Computed values

Within DFT (r2SCAN), Au replacing Fe in Fe1 Ni5 (Amm2) (substitution level 1/6) is found to have an a of 4.065 angstrom, a unit-cell edge length b of 2.489 angstrom, a c of 12.93 angstrom, an avg. dopant–NN distance (12 neighbors) of 2.557 angstrom and a ΔV/V (per-atom volumes) of 1.760 %.

Within HISS, the (110) surface plane of P4 S1 Y5 (I4/m) (12.5 Å thin film) (remark: doubtful: it includes the strain energy of another functional's geometry) is found to have a surface formation energy of 1.38 J/m².

The (110) surface plane of Ag1 Bi1 Sr1 (F-43m) (5.0 Å thin film) was studied in HISS+SOC, where its calculated E_g (direct) equals 0.947 eV.

Zn substituting for Cu in CuAl2O4 (I41/amd) (1 in 4) was studied in DFT (PBEsol), where its average DOS within approximately ±0.4 eV of the Fermi level equals 0.380 states/eV per atom, its degree of spin polarisation around E_F equals -74.15 %, its total magnetization of the cell equals 3 μ_B and its maximum local spin moment equals 0.629 μ_B.

Within DFT (r2SCAN), Ca1 In2 Ir1 (Cmcm) is found to have an a of 4.254 angstrom, a unit-cell edge length b of 10.52 angstrom, a c of 8.033 angstrom, a volumetric mass density of 8.534 g/cc, an average nearest-neighbor distance of 2.820 angstrom and a shortest interatomic distance of 2.765 angstrom.

Within vdW-DF3-opt2, the (110) surface plane of Mo1 Nb8 V2 (C2/m) (8.7 Å thin film) is found to have an electron work function of 4.17 eV.

ordered La2Ru2Al0.5Ga0.5 (C2) was studied in hybrid DFT (HSE06), where its calculated band gap equals 0.00 eV.

Within DFT (PBEsol), a neutral Ag interstitial in Ca3Y3AgS8 (R-3m) (30-atom cell, from the pure elements) is found to have a formation energy of -0.23 eV.